Q: What does r2SCAN+rVV10 give for Y2CuGe3 (space group Fmmm, #69)?
A: The heat of formation is -0.76 eV/atom.

Task: estimate the Meep, on r2SCAN result for Sc6As5Te (space group C2/m, #12) (gap: HSE06).
Answer: reticle-induced offset in best focus between two pitches 5.9 nm and image contrast of the mask's dense lines 96.4 %